Calculated properties

hybrid DFT (HSE06) predicts that the O 1s photoelectron line of wolframite-type MgWO4 in #13 has an E_B measured from E_VBM of 526.62 eV.

DFT (r2SCAN) gives the Zn 2p photoelectron line of MgZnO2 in #33 (reference: zinc, in space group 194) an E_B measured from E_VBM of 1019.50 eV, a core-level shift (CLS) of -2.30 eV, a core-level shift in the initial-state approximation of -4.55 eV and a core-level shift due to final-state effects of 2.25 eV.